a two-atom system of uncharged N and Zn in free space (lowest electronic state found, relative to the separated-atom limit) was studied in scalar-relativistic r²SCAN (remark: not checked against measurements), where its potential energy of interaction with the atoms 0.125 Å apart equals 10066.3 eV, its potential energy of interaction with the atoms 0.15 Å apart equals 7260.7 eV, its potential energy of interaction with the atoms 0.2 Å apart equals 4111.1 eV, its potential energy of interaction with the atoms 0.25 Å apart equals 2552.9 eV, its potential energy of interaction with the atoms 0.3 Å apart equals 1707.8 eV and its potential energy of interaction with the atoms 0.35 Å apart equals 1197.2 eV.
Within scalar-relativistic PBE0, a two-atom system of uncharged H and Te in free space (lowest electronic state found, relative to the separated-atom limit) (remark: not checked against measurements) is found to have a potential energy of interaction with the atoms 1.2 Å apart of 0.871 eV, a potential energy of interaction with the atoms 1.3 Å apart of -0.985 eV and a potential energy of interaction with the atoms 1.4 Å apart of -2.074 eV.
a two-atom system of uncharged Nb and Mo in free space (lowest electronic state found, relative to the separated-atom limit) was studied in scalar-relativistic Hartree-Fock (remark: not checked against measurements), where its potential energy of interaction with the atoms 0.7 Å apart equals 849.4 eV, its potential energy of interaction with the atoms 0.8 Å apart equals 517.1 eV, its potential energy of interaction with the atoms 0.9 Å apart equals 310.5 eV, its potential energy of interaction with the atoms 1 Å apart equals 186.1 eV, its potential energy of interaction with the atoms 1.1 Å apart equals 112.4 eV and its potential energy of interaction with the atoms 1.2 Å apart equals 68.27 eV.
Within scalar-relativistic MP2, a two-atom system of uncharged Li and Cl in free space (lowest electronic state found, relative to the separated-atom limit) (remark: not checked against measurements) is found to have a potential energy of interaction with the atoms 0.9 Å apart of 29.31 eV, a potential energy of interaction with the atoms 1 Å apart of 19.65 eV, a potential energy of interaction with the atoms 1.1 Å apart of 12.02 eV, a potential energy of interaction with the atoms 1.2 Å apart of 6.378 eV, a potential energy of interaction with the atoms 1.3 Å apart of 2.381 eV and a potential energy of interaction with the atoms 1.4 Å apart of -0.367 eV.
Within scalar-relativistic ωB97M-V, an isolated pair of neutral K and Zr atoms (lowest electronic state found, relative to the separate atoms) (remark: not checked against measurements) is found to have a potential energy of interaction with the atoms 0.6 Å apart of 803.7 eV, a potential energy of interaction with the atoms 0.7 Å apart of 500.5 eV, a potential energy of interaction with the atoms 0.8 Å apart of 319.5 eV, a potential energy of interaction with the atoms 0.9 Å apart of 205.0 eV, a potential energy of interaction with the atoms 1 Å apart of 134.4 eV and a potential energy of interaction with the atoms 1.1 Å apart of 90.54 eV.
Within scalar-relativistic r²SCAN, a two-atom system of uncharged Ag and Hf in free space (lowest electronic state found, relative to the separated-atom limit) (remark: not checked against measurements; lacks spin-orbit coupling, which matters here) is found to have a potential energy of interaction with the atoms 1.1 Å apart of 147.9 eV, a potential energy of interaction with the atoms 1.2 Å apart of 93.72 eV, a potential energy of interaction with the atoms 1.3 Å apart of 59.79 eV, a potential energy of interaction with the atoms 1.4 Å apart of 38.10 eV, a potential energy of interaction with the atoms 1.5 Å apart of 24.22 eV and a potential energy of interaction with the atoms 1.6 Å apart of 15.30 eV.
Within scalar-relativistic r²SCAN, an isolated pair of neutral Kr and Ba atoms (lowest electronic state found, relative to the separate atoms) (remark: not checked against measurements) is found to have a potential energy of interaction with the atoms 0.35 Å apart of 7874.7 eV, a potential energy of interaction with the atoms 0.4 Å apart of 5396.5 eV, a potential energy of interaction with the atoms 0.45 Å apart of 3835.7 eV, a potential energy of interaction with the atoms 0.5 Å apart of 2831.5 eV, a potential energy of interaction with the atoms 0.6 Å apart of 1649.0 eV and a potential energy of interaction with the atoms 0.7 Å apart of 984.8 eV.
Within scalar-relativistic CCSD(T), a two-atom system of uncharged Y and Ag in free space (lowest electronic state found, relative to the separated-atom limit) (remark: not checked against measurements; less sure, as one determinant describes the pair poorly) is found to have a potential energy of interaction with the atoms 1.4 Å apart of 35.01 eV.
a two-atom system of uncharged Br and Re in free space (lowest electronic state found, relative to the separated-atom limit) was studied in scalar-relativistic ωB97M-V (remark: not checked against measurements), where its potential energy of interaction with the atoms 0.8 Å apart equals 541.5 eV, its potential energy of interaction with the atoms 0.9 Å apart equals 335.2 eV and its potential energy of interaction with the atoms 1 Å apart equals 211.7 eV.
Within scalar-relativistic PBE0, a two-atom system of uncharged F and Na in free space (lowest electronic state found, relative to the separated-atom limit) (remark: not checked against measurements) is found to have a potential energy of interaction with the atoms 0.8 Å apart of 58.08 eV, a potential energy of interaction with the atoms 0.9 Å apart of 41.14 eV, a potential energy of interaction with the atoms 1 Å apart of 27.00 eV, a potential energy of interaction with the atoms 1.1 Å apart of 16.09 eV, a potential energy of interaction with the atoms 1.2 Å apart of 8.034 eV and a potential energy of interaction with the atoms 1.3 Å apart of 2.798 eV.
Within scalar-relativistic MP2, a two-atom system of uncharged Tc and I in free space (lowest electronic state found, relative to the separated-atom limit) (remark: not checked against measurements) is found to have a potential energy of interaction with the atoms 0.35 Å apart of 8718.6 eV, a potential energy of interaction with the atoms 0.4 Å apart of 6007.9 eV, a potential energy of interaction with the atoms 0.45 Å apart of 4335.0 eV, a potential energy of interaction with the atoms 0.5 Å apart of 3228.4 eV, a potential energy of interaction with the atoms 0.6 Å apart of 1850.0 eV and a potential energy of interaction with the atoms 0.7 Å apart of 1068.2 eV.
a two-atom system of uncharged Ge and Zr in free space (lowest electronic state found, relative to the separated-atom limit) was studied in scalar-relativistic r²SCAN (remark: not checked against measurements; r2SCAN's free Zr atom has a configuration that isn't the lowest in CCSD(T)), where its potential energy of interaction with the atoms 1.6 Å apart equals 10.17 eV, its potential energy of interaction with the atoms 1.8 Å apart equals 2.448 eV, its potential energy of interaction with the atoms 2 Å apart equals -0.931 eV and its potential energy of interaction with the atoms 2.2 Å apart equals -2.118 eV.
a two-atom system of uncharged Co and Zn in free space (lowest electronic state found, relative to the separated-atom limit) was studied in scalar-relativistic LDA (remark: not checked against measurements), where its potential energy of interaction with the atoms 2 Å apart equals -0.644 eV and its potential energy of interaction with the atoms 2.2 Å apart equals -1.051 eV.
Within scalar-relativistic r²SCAN, an isolated pair of neutral K and Ga atoms (lowest electronic state found, relative to the separate atoms) (remark: not checked against measurements) is found to have a potential energy of interaction with the atoms 0.2 Å apart of 10943.8 eV, a potential energy of interaction with the atoms 0.25 Å apart of 6694.7 eV, a potential energy of interaction with the atoms 0.3 Å apart of 4316.1 eV, a potential energy of interaction with the atoms 0.35 Å apart of 2932.5 eV, a potential energy of interaction with the atoms 0.4 Å apart of 2088.4 eV and a potential energy of interaction with the atoms 0.45 Å apart of 1536.3 eV.
a two-atom system of uncharged Te and Re in free space (lowest electronic state found, relative to the separated-atom limit) was studied in scalar-relativistic CCSD(T) (remark: not checked against measurements; lacks spin-orbit coupling, which matters here), where its potential energy of interaction with the atoms 1.1 Å apart equals 200.1 eV, its potential energy of interaction with the atoms 1.2 Å apart equals 131.0 eV, its potential energy of interaction with the atoms 1.3 Å apart equals 86.38 eV, its potential energy of interaction with the atoms 1.4 Å apart equals 56.82 eV, its potential energy of interaction with the atoms 1.5 Å apart equals 36.82 eV and its potential energy of interaction with the atoms 1.6 Å apart equals 22.94 eV.
Within scalar-relativistic MP2, a two-atom system of uncharged Co and Ta in free space (lowest electronic state found, relative to the separated-atom limit) (remark: not checked against measurements; lacks spin-orbit coupling, which matters here) is found to have a potential energy of interaction with the atoms 1 Å apart of 120.9 eV and a potential energy of interaction with the atoms 1.1 Å apart of 67.95 eV.
a two-atom system of uncharged As and Kr in free space (lowest electronic state found, relative to the separated-atom limit) was studied in scalar-relativistic LDA (remark: not checked against measurements), where its potential energy of interaction with the atoms 0.7 Å apart equals 596.1 eV, its potential energy of interaction with the atoms 0.8 Å apart equals 353.3 eV, its potential energy of interaction with the atoms 0.9 Å apart equals 222.5 eV, its potential energy of interaction with the atoms 1 Å apart equals 146.0 eV, its potential energy of interaction with the atoms 1.1 Å apart equals 97.71 eV and its potential energy of interaction with the atoms 1.2 Å apart equals 65.79 eV.
a two-atom system of uncharged C and Ga in free space (lowest electronic state found, relative to the separated-atom limit) was studied in scalar-relativistic CCSD(T) (remark: not checked against measurements), where its potential energy of interaction with the atoms 0.9 Å apart equals 46.54 eV, its potential energy of interaction with the atoms 1 Å apart equals 29.35 eV, its potential energy of interaction with the atoms 1.1 Å apart equals 17.87 eV, its potential energy of interaction with the atoms 1.2 Å apart equals 10.19 eV, its potential energy of interaction with the atoms 1.3 Å apart equals 5.163 eV and its potential energy of interaction with the atoms 1.4 Å apart equals 2.157 eV.
a two-atom system of uncharged B and Co in free space (lowest electronic state found, relative to the separated-atom limit) was studied in scalar-relativistic LDA (remark: not checked against measurements), where its potential energy of interaction with the atoms 0.8 Å apart equals 42.70 eV, its potential energy of interaction with the atoms 0.9 Å apart equals 21.72 eV, its potential energy of interaction with the atoms 1 Å apart equals 10.10 eV, its potential energy of interaction with the atoms 1.1 Å apart equals 3.414 eV, its potential energy of interaction with the atoms 1.2 Å apart equals -0.520 eV and its potential energy of interaction with the atoms 1.3 Å apart equals -2.798 eV.
an isolated pair of neutral O and S atoms (lowest electronic state found, relative to the separate atoms) was studied in scalar-relativistic r²SCAN (remark: not checked against measurements), where its potential energy of interaction with the atoms 0.35 Å apart equals 864.3 eV, its potential energy of interaction with the atoms 0.4 Å apart equals 615.1 eV, its potential energy of interaction with the atoms 0.45 Å apart equals 453.2 eV, its potential energy of interaction with the atoms 0.5 Å apart equals 344.6 eV, its potential energy of interaction with the atoms 0.6 Å apart equals 212.9 eV and its potential energy of interaction with the atoms 0.7 Å apart equals 123.5 eV.
Within scalar-relativistic ωB97M-V, an isolated pair of neutral Y and Cd atoms (lowest electronic state found, relative to the separate atoms) (remark: not checked against measurements) is found to have a potential energy of interaction with the atoms 1.3 Å apart of 63.00 eV, a potential energy of interaction with the atoms 1.4 Å apart of 43.38 eV, a potential energy of interaction with the atoms 1.5 Å apart of 30.22 eV, a potential energy of interaction with the atoms 1.6 Å apart of 21.23 eV, a potential energy of interaction with the atoms 1.8 Å apart of 10.77 eV and a potential energy of interaction with the atoms 2 Å apart of 5.581 eV.
a two-atom system of uncharged Na and W in free space (lowest electronic state found, relative to the separated-atom limit) was studied in scalar-relativistic LDA (remark: not checked against measurements; lacks spin-orbit coupling, which matters here), where its potential energy of interaction with the atoms 1.5 Å apart equals 11.58 eV, its potential energy of interaction with the atoms 1.6 Å apart equals 7.925 eV, its potential energy of interaction with the atoms 1.8 Å apart equals 3.344 eV, its potential energy of interaction with the atoms 2 Å apart equals 0.935 eV, its potential energy of interaction with the atoms 2.2 Å apart equals -0.384 eV and its potential energy of interaction with the atoms 2.4 Å apart equals -1.086 eV.
Within scalar-relativistic MP2, a two-atom system of uncharged Cl and Pt in free space (lowest electronic state found, relative to the separated-atom limit) (remark: not checked against measurements) is found to have a potential energy of interaction with the atoms 0.45 Å apart of 2535.5 eV, a potential energy of interaction with the atoms 0.5 Å apart of 1830.7 eV, a potential energy of interaction with the atoms 0.6 Å apart of 1020.1 eV, a potential energy of interaction with the atoms 0.7 Å apart of 603.3 eV, a potential energy of interaction with the atoms 0.8 Å apart of 361.3 eV and a potential energy of interaction with the atoms 0.9 Å apart of 217.6 eV.
a two-atom system of uncharged Te and Tl in free space (lowest electronic state found, relative to the separated-atom limit) was studied in scalar-relativistic MP2 (remark: not checked against measurements; lacks spin-orbit coupling, which matters here), where its potential energy of interaction with the atoms 1.2 Å apart equals 149.1 eV, its potential energy of interaction with the atoms 1.3 Å apart equals 96.23 eV, its potential energy of interaction with the atoms 1.4 Å apart equals 62.40 eV, its potential energy of interaction with the atoms 1.5 Å apart equals 40.42 eV, its potential energy of interaction with the atoms 1.6 Å apart equals 25.93 eV and its potential energy of interaction with the atoms 1.8 Å apart equals 9.766 eV.